Calculated properties

(100) Pd5InP surface [#123]
functional: RPBE
H adsorption energy (RPBE): -0.05 eV
S adsorption energy (RPBE): -0.91 eV
hydrogen adsorption energy minus sulfur adsorption energy calculated with the RPBE functional: 0.86 eV

Tl2Cu2ThSe4 [#12]
functional: HSE06 hybrid DFT
theoretical bandgap energy: 1.75 eV

Co2AlSi2 [#164]
functional: r2SCAN meta-GGA
E_form: -0.45 eV atom⁻¹

Cd3Br2 [#164]
functional: r²SCAN+rVV10
mean atomic volume: 31.1 Å³/atom